DFT results

Q: What does r²SCAN give for an O atom (bonded to 2 In and 1 Zn; 3.71 Å from the defect) at an O vacancy (charge 0; the missing O was bonded to 1 Ga and 2 Zn; nearest metals Ga at 1.4 Å, Zn at 1.6 Å, Zn at 2.4 Å, Zn at 3.2 Å and In at 3.5 Å) in amorphous InGaZnO4 of low density (5.24 g/cm³) (remark: such values missed their lab check; a learned potential made the glass)?
A: The nuclear quadrupole coupling constant C_Q of ¹⁷O is 4.92 MHz and the η (EFG) is 0.41.